Calculated properties

Ge (germanium), Au on a lattice site, defects of charge -1 at 1 × 10²⁰ cm⁻³, no scattering by free electrons or holes / r²SCAN + T-matrix and Boltzmann transport (remark: this method missed its lab check on dopants that give free carriers; rough, as its electronic state depends on the k-points; sensitive to a small gap between the defect's levels) / mean phonon-defect scattering rate at 0.5 THz (force-constant perturbation only): 0.58 ns⁻¹ / mean phonon-defect scattering rate at 1 THz (force-constant perturbation only): 25 ns⁻¹ / mean phonon-defect scattering rate at 1.5 THz (force-constant perturbation only): 180 ns⁻¹ / mean phonon-defect scattering rate at 2 THz (force-constant perturbation only): 120 ns⁻¹ / mean phonon-defect scattering rate at 3 THz (force-constant perturbation only): 70 ns⁻¹ / mean phonon-defect scattering rate at 4 THz (force-constant perturbation only): 17 ns⁻¹
gas-phase dissociative ionization e⁻ + CH2C≡CH → CH2C + CH⁺ + 2 e⁻, parent molecule: propargyl radical / CCSD(T)//ωB97X-D3(BJ) (remark: not checked against measurements) / 0 K thermochemical threshold energy: 17.22 eV
AlMe2Cl adsorbed on diamond(111), with one H on each top C atom, molecular adsorption, coverage 1.14 nm⁻² / RPA@PBEsol//r²SCAN+rVV10 (remark: not checked against measurements; counts from the monomer, though the vapour can be largely dimers) / E_ad (negative values indicate attraction to the surface): -0.27 eV
ligand exchange between [Sb(OH)₄]⁻ and HF yielding [SbF(OH)₃]⁻ and H₂O in aqueous solution / LC-ωPBE-D3(BJ)/SMD//B3LYP-D4 with no outer waters (remark: not checked against measurements, and ωB97M-V/SMD's mean absolute error on binding constants is 8.1 log units) / log K value for the reaction at 25 °C: 12.7
NH₂/OH/NH-terminated amorphous Si₂N₂O (1.7, 3.4 and 3.4 groups/nm², respectively), reaction N-H* + Ru(EtCp)2 → N-Ru(EtCp)* + EtCpH (Ru(EtCp)2 = bis(ethylcyclopentadienyl)ruthenium), 1.18 nm² supercell / ωB97M-V//r²SCAN+rVV10 (remark: r2SCAN+rVV10 missed its lab check on barriers; its edge-sharing tetrahedra may be unusually reactive; one patch of a glass that a learned potential made; the slab has a lower form) / activation energy from the adsorbed state: 2.65 eV / E_TS relative to the separated reactants: 1.60 eV
Cl at the coincidence interface of Ir(111) with two sheets of graphene, solute density one per 0.83 nm², 13:16 coincidence cell, 13.9° rotation, graphene strained by -0.5% and -0.5% / r²SCAN+rVV10 (remark: the same calculation in r2SCAN missed its lab check; an idealized interface, with no sites tried inside the graphene) / ΔW_sep per solute atom (Rice-Wang), solute on the Ir fracture surface, negative for embrittlement: -1.85 eV / ΔW_sep (solute on the Ir fracture surface): -0.36 J/m²
gas-phase ligand-exchange reaction SiCl(CH₃)₃ + Al(CH₃)₃ → Si(CH₃)₄ + Al(CH₃)₂Cl / transition-state theory with Eckart tunneling on r²SCAN-D4//ωB97X-D3(BJ) (remark: not checked against measurements) / log10 k_HPL at 100 °C (k in cm³/molecule/s): -28.2 / log10 k_HPL at 200 °C (k in cm³/molecule/s): -25.5 / log10 k_HPL at 300 °C (k in cm³/molecule/s): -23.7 / log10 k_HPL at 400 °C (k in cm³/molecule/s): -22.4
bare TiN(100) versus amorphous Si3N4 with 4.3 NH2 and 4.3 NH per nm², initial uptake of TiCl4 after the inhibitor acetic acid (100 Pa; a full layer wherever it stays), precursor at 10 Pa / transition-state theory on optB88-vdW//r²SCAN+rVV10 (no better than guessing on published processes) (remark: r2SCAN+rVV10 missed its lab check on sticking probabilities; first steps on ideal surfaces, not a film's selectivity; one patch of a glass that a learned potential made; the limits are for a further step that takes 1 s or no time; the slab has a lower form; this approach missed its lab check on selectivity; uptake on TiN(100) is rough) / lower-bound log₁₀ uptake-rate ratio, TiN(100)/Si₃N₄, at 150 °C: -7.6 / lower-bound log₁₀ uptake-rate ratio, TiN(100)/Si₃N₄, at 250 °C: -8.8 / lower-bound log₁₀ uptake-rate ratio, TiN(100)/Si₃N₄, at 350 °C: -9.6 / upper estimate of the log10 relative uptake rate, TiN (100) versus Si₃N₄, at 150 °C: 3.4 / upper estimate of the log10 relative uptake rate, TiN (100) versus Si₃N₄, at 250 °C: 2.7 / upper estimate of the log10 relative uptake rate, TiN (100) versus Si₃N₄, at 350 °C: 2.2
Y-substituted polar orthorhombic ZrO₂ with Y on 12.5% of cation sites and 3.12% of the O sites vacant to compensate it, no applied stress, one SQS realization with cell contents Zr₂₈Y₄O₆₂ / DFT-r2SCAN (remark: not checked against measurements; a more distorted form of the stress-free polar phase is lower) / calculated bandgap (counting any defect levels): 3.93 eV
*CH₃CH₂OH → *CH₃CHOH + *H over Co(0001) / rev-vdW-DF2 (remark: not checked against measurements) / reaction energy with each species adsorbed separately: 0.10 eV
gaseous MoSCl⁺, triplet, cation of: chlorosulfidomolybdenum / B2GP-PLYP-D3(BJ)//ωB97X-D3(BJ) (remark: the singlet is spin-contaminated, so the true gap is probably about twice this; spin-contaminated) / singlet–triplet electronic energy gap (E_S − E_T): 0.06 eV
Si0.5Ge0.5(100)-(2×1), with one H on each dimer atom, etch step (*Si)2(*SiH)GeH + HCl(g) → (*Si)(*SiH)GeHCl + *SiH (HCl breaking the Ge-Si back bond), at a site where one Ge atom starts bonded to H at 1.54, Si at 2.40, Si at 2.41, Si at 2.44 Å, 1.22 nm² cell / RPBE//r²SCAN+rVV10 (remark: not checked against measurements; one random arrangement of the alloy; other bonds change too) / ΔE from the separated reactants to the product: 1.88 eV
intralayer W interstitial in freestanding monolayer 2H-WSe₂ under 4% biaxial tensile strain / dielectric-dependent range-separated hybrid r²SCAN (remark: such values missed their lab check) / (+/0) donor level above the valence band: 0.72 eV / (+/0) donor level below the conduction band: 1.23 eV / position of the +1/0 defect transition level relative to E_vac: -5.13 eV
reactant complex of the gas-phase abstraction Rh(Me-amd)(CO)2 + H → Rh(CH3NC(CH2)NCH3)(CO)2 + H2, doublet; Me-amd: N,N'-dimethylacetamidinate / r²SCAN-D4//ωB97X-D3(BJ) (remark: not checked against measurements) / relative enthalpy ΔH at 298 K (isolated reactants taken as zero): -122.6 kJ mol⁻¹
bare amorphous HfO2, RuO4 adsorbed, 1.19 nm² cell / r²SCAN+rVV10 (remark: one patch of a glass that a learned potential made) / shift in the slab cell's dipole moment caused by adsorption (positive end towards vacuum counted as positive): -0.08 e Å / ΔE_ZPE of adsorption: 0.03 eV / ΔS_ads (harmonic, 250 °C, 1 bar): -174 J/(mol K)
gaseous ZrI4⁺, doublet, cation of: zirconium tetraiodide / ωB97X-D3(BJ) / smallest zirconium–iodine internuclear separation (central atom to ligand): 2.591 Å / longest centre–ligand distance r_max(Zr–I): 2.702 Å / smallest angle subtended at zirconium by two bonded iodine atoms: 73 deg / largest ∠I–Zr–I: 116 deg
m-phase HfO₂ (P21/c) containing scandium at 3.12% and niobium at 3.12% of all cations, no applied stress, one SQS realization with cell contents Hf₃₀ScNbO₆₄ / HSE06 on r²SCAN+rVV10 geometries (remark: not checked against measurements) / ΔE_HOMO relative to the polar Pca2_1 phase, aligned at the anions: 0.04 eV / E_CBM − E_CBM(polar Pca21 phase), aligned at the anions: -0.06 eV
a-Ga-Zn-O (cation ratio Ga:Zn = 1:2), Zn atom (neighbours O at 1.94, 1.97, 2.03 and 2.15 Å; nearest metal Zn at 2.72 Å; 3.2 Å from the defect) at an O vacancy (charge +2; the missing O was bonded to 4 Zn; nearest metals Zn at 2.2 Å, Zn at 2.6 Å, Zn at 3.0 Å, Ga at 3.1 Å and Zn at 3.2 Å) / DFT-r2SCAN (remark: such values missed their lab check; a learned potential made the glass) / ⁶⁷Zn NMR quadrupolar coupling parameter C_Q: 18.5 MHz / η_Q: 0.47
substitutional Al on the Ti site in amorphous Ti₃₅Al₁₅N₅₀, averaged over the different sites / PBEsol on r²SCAN geometries (remark: not checked against measurements; a learned potential made the glass; sites were chosen for an easy hop of the host's atom) / impurity–vacancy binding energy with a neighboring V_Ti (positive values mean attraction): 0.11 eV
amorphous mixed oxide of indium, gallium and zinc in the atomic proportions 3:1:1, In atom (bonded to 6 O; to 5 O without the defect; 2.80 Å from the defect) at interstitial H (charge -1; as a hydroxyl; nearest metals In at 2.7 Å, In at 2.8 Å, In at 2.9 Å, In at 3.0 Å and Zn at 3.1 Å) / LAK on r²SCAN geometries (remark: such values missed their lab check, which had only other elements; a learned potential made the glass; metals trap two of the electrons, and in HSE06 such forms are almost never as stable as charge +1; includes a lasting rearrangement of the glass; the sign means little, as η is near 1) / C_Q(¹¹⁵In): 168 MHz
nitrogen substituting for oxygen in amorphous indium gallium oxide with In:Ga = 2:1, O site with Ga–O = 1.81 Å and In–O = 2.14, 2.28 Å before defect formation / DFT-r2SCAN (remark: a learned potential made the glass; not checked against measurements, and a related check on crystals missed; the RPA puts such levels lower in energy; one site in one model) / (+/−) transition level below the conduction band: 0.49 eV
isolated W atom on free-standing monolayer h-BN with a four-atom hole (one N and its 3 neighbours) passivated by one H on each of its 6 rim atoms / HSE06+rVV10 on r²SCAN+rVV10 geometries (remark: not checked against measurements; assumes that the spin changes freely) / through-sheet diffusion barrier from where the atom lands: 1.31 eV
a 5-atom Ir cluster on α-cristobalite SiO2(101) with 2.4 OSiMe3 and 2.4 OH per nm², unreacted with the surface / r²SCAN+rVV10 (remark: this method missed its lab check; may include a change of the surface itself; an atom lies within the surface; rests on an intact structure that is metastable against reacting with the surface; the flat form isn't level) / energy of the heaped or upright form less the flat-lying form: -0.10 eV
bare Ru(0001), reaction RuCp2 → C10H9Ru* + H* (by C-H scission; RuCp2 = bis(cyclopentadienyl)ruthenium) at a full inhibitor layer of ethanol (bound by EtOH → C2H5O* + ½ H2; 5.7 per nm²), 1.57 nm² cell / r²SCAN+rVV10 (remark: not checked against measurements; an unconfirmed saddle; the inhibitors move aside, over an unknown barrier) / E_TS relative to the separated reactants: 0.51 eV / shift of the transition-state energy by the inhibitor, inhibited less uninhibited surface, each at its best site: 2.59 eV
reaction Ni(CO)₂(NH₃)⁺(g) → Ni(CO)(NH₃)(g) + CO⁺(g) / ωB97M-V//ωB97X-D3(BJ) (remark: not checked against measurements; unsure, as CCSD(T) disagrees; the double hybrid and the other functionals disagree) / D(0 K): 8.88 eV
underdense amorphous InGaZnO₄ of density 5.53 g/cm³, O atom (neighbours Zn at 1.96 Å (which has 4 O), Zn at 2.05 Å (4 O), In at 2.19 Å (6 O), In at 2.51 Å (5 O); 3.38 Å from the defect) at an O vacancy (charge +1; the missing O was bonded to 3 In; nearest metals In at 1.9 Å, In at 2.0 Å, In at 2.6 Å, Ga at 2.9 Å and In at 3.1 Å) / LAK on r²SCAN geometries (remark: not checked against measurements; a learned potential made the glass; this form is never the stable one in HSE06) / ¹⁷O Fermi contact term: -67.1 MHz / ¹⁷O hyperfine coupling A_xx (smallest-magnitude principal value): -53.9 MHz / intermediate-magnitude principal value of the ¹⁷O hyperfine tensor: -54.0 MHz / principal ¹⁷O HFCC (largest in magnitude): -93.4 MHz
Σ21 (541)[-111] symmetric tilt grain boundary in CsCl-type RhAl / DFT-r2SCAN (remark: not checked against measurements) / grain boundary energy: 1.472 J/m² / V_exc per unit area: 0.34 Å
gaseous Ni(CO)2(PMe3), name: dicarbonyl(trimethylphosphine)nickel / ωB97M-V//ωB97X-D3(BJ) (remark: not checked against measurements; the double hybrid and the other functionals disagree) / ionization energy without geometry relaxation: 7.08 eV / adiabatic ionisation potential (AIP): 6.41 eV / electron affinity at the fixed neutral geometry: 0.09 eV / adiabatic EA: 0.26 eV / vertical electron detachment energy of the anion: 0.41 eV
bare Cu2O(111), ordered monolayer of the carboxylic acid C7H5F9O2 (R-COOH → RCOO* + H*, R = 1H,1H,2H,2H-perfluorohexyl, H* on a surface anion), 1.61 molecules per nm², 1 per cell / rev-vdW-DF2 (remark: not checked against measurements; a non-stoichiometric surface may be more stable; includes a rearrangement of the surface) / reaction energy per molecule relative to the uncoated surface and gas-phase molecules (negative = favorable): -2.08 eV / monolayer formation energy per unit area from the uncoated surface and the gas (negative if favourable): -3.3 eV/nm²
AlN (aluminum nitride) (P6₃mc, No. 186), substitutional As on the Al site at the (112̄0) prismatic stacking fault, 1/2[11̄01] translation, in the 0 charge state / DFT-r2SCAN / net atomic charge of As from Bader analysis, site nearest the fault plane: 1.29 e / nearest-neighbour distance of As at the site closest to the fault plane: 1.974 Å / QTAIM charge of As at a site remote from the fault: 1.31 e / distance between As and its closest neighboring atom, far from the fault: 1.929 Å / ΔV_rel at a site remote from the fault plane: 6.8 Å^3
elementary step CH₂OH* + * → CHOH* + H* on C54-TiSi₂(111) with Si termination / optB88-vdW//rev-vdW-DF2 (remark: the same calculation in rev-vdW-DF2 missed its lab check) / transition-state energy relative to the adsorbed reactant: 0.93 eV
a-Ga-Zn-O (cation ratio Ga:Zn = 1:5), H that isn't a hydroxyl's at interstitial H (charge 0; with a neutral H atom or a hole on O) / LAK on r²SCAN geometries (remark: a learned potential made the glass; such forms are almost never the stable ones; some sites aren't minima in HSE06; some sites ionize in HSE06) / ¹H hyperfine Fermi contact term (9-site average): 487 MHz / lowest ¹H Fermi contact hyperfine coupling among 9 sites: 274 MHz / isotropic ¹H HFCC (max. of 9 sites): 652 MHz / 1σ dispersion in the isotropic part of the ¹H hyperfine tensor over 9 sites: 142 MHz